Q: What does HSE06-D3(BJ)//r2SCAN+rVV10 give for the reaction O-SiH3* + H2O → O-SiH2(OH)* + H2 (co-reactant's ligand exchange; following O-H* + SiH3(NiPr2) → O-SiH3* + HNiPr2; the grafted Si is bonded to two O of the surface) on hydroxylated m-HfO2(-111) surface with 2.3 nm⁻² terminal and 2.3 nm⁻² bridging OH (1.31 nm² cell)?
A: The calculated E_LUMO − E_HOMO of the thin slab before the step (surface states counted) is 5.31 eV, the E_HOMO (slab, vs. vacuum, before reaction) is -7.33 eV, the E_LUMO − E_vac of the slab before reaction is -2.02 eV, the calculated E_gap (thin slab, incl. surface states, after reaction, any gas product removed) is 5.50 eV, the top of the slab's occupied states referenced to vacuum after the step once any gaseous product has left is -7.29 eV and the position of the reacted slab's lowest empty electronic state relative to E_vac after release of any product gas is -1.79 eV.